Calculated properties

At the r2SCAN on r2SCAN+rVV10 geometries level, a C atom (in C5H7O2; bonded to H and 2 C) of reacted acetylacetone (enol) (split into C5H7O2 (on Al) and H (on O)) on hydroxylated α-Al2O3(1-102), with 4.1 terminal OH and 4.1 bridging OH per nm² (coverage 0.82 per nm²) (remark: other products may be lower) shows a ground-state Bader charge of C of 0.00 e, a final-state Bader charge of C, including the core-hole charge of -1.18 e and a ΔN_Bader of the adsorbate (core-hole state minus ground state, overestimates charge transfer) of 0.15.